DFT results

Formula  Space group  Case  Theory  Result
Cr6CdGe  Pm-3  -0.8% biaxial strain in the (001) plane  PBEsol  mean atomic volume 12.3 Å^3/atom
CuMgO2  P3m1  -  PET-OMat-S (machine-learned potential)  lowest zone-center optical phonon frequency (negative if imaginary) 98.37 cm-1